DFT results

Task: estimate the r2SCAN result for TaTiSiC3 [P3m1].
Answer: atomic volume 12.5 Å3/atom

Task: estimate the PBEsol+D3 result for BaSr3Te4 [Pm-3m].
Answer: atomic volume 36.9 Å3/atom

Q: What does PBEsol give for Ca2La2Ir3RuSn4 [Fmm2]?
A: The atomic volume is 23.5 Å3/atom.

Task: estimate the PBEsol result for NbIrCo2 [P4/mmm].
Answer: atomic volume 12.7 Å3/atom